When W2MoTe6 [C2/m] is calculated with r²SCAN+rVV10, the mean bond length between the W site and its 8 nearest neighbours is 2.842 Å.